Computed values

TcPt3O6 (No. 65), (010) plane strained biaxially by +1.5% / PET-MAD-S 1.6 (machine-learned potential) (remark: doubtful: it relaxed to a cell whose proportions differ from the given one's by over 8%) / volume 11.5 Å³ per atom